First-principles data

formula  symmetry  theory  remark  ratio of the best direction's lattice thermal conductivity to the worst's at 300 K by the Boltzmann equation in r2SCAN+U  lattice thermal conductivity in its worst direction at 300 K by the Boltzmann equation in r2SCAN+U [W/(m K)]  mean lattice thermal conductivity in r2SCAN+U at 300 K [W/(m K)]
MnTi2GeO6  R3  Boltzmann equation in r²SCAN+U  without scattering by spins  2.57  0.96  2.00
HfV₃O₈  Pc  Boltzmann equation in r²SCAN+U  without scattering by spins  1.25  2.48  2.70
Rb6MnInO6  P-1  Boltzmann equation in r²SCAN+U  without scattering by spins  1.66  0.55  0.71